Computed values

1. a free-standing (100) film of 6 cation layers cut from non-polar orthorhombic (Pbcn) Hf0.5Zr0.5O2, indexed on a 4.9 × 5.7 × 5.2 Å cell, Hf and Zr in alternate planes, at -1.5% biaxial strain, bare: r²SCAN+rVV10 (remark: not checked against measurements) in-plane stress along the cell's 5.13 Å edge (of the equally strained bulk crystal, positive if tensile) -2.63 GPa, in-plane stress perpendicular to the cell's 5.13 Å edge (of the equally strained bulk crystal, positive if tensile) -1.08 GPa, in-plane shear stress magnitude along the cell's 5.13 Å edge (of the equally strained bulk crystal) 0.00 GPa